According to r2SCAN+U and HSE06, tetragonal Cr2La2SrO7 [I4/mmm, no. 139] has an electronic permittivity of 4.60, an ionic permittivity of 17.2, a refractive index of 2.15, a birefringence of 0.037, a reflectance below the gap of 0.133 and an electronic polarisability of 19.9 Å³ per formula unit. At the r²SCAN level, SrAgTeF [P4/nmm] shows an electronic permittivity of 5.67, an ionic permittivity of 7.69, a refractive index of 2.38, a birefringence of 0.285, a reflectance below the gap of 0.167 and an electronic polarisability of 13.2 Å³ per formula unit.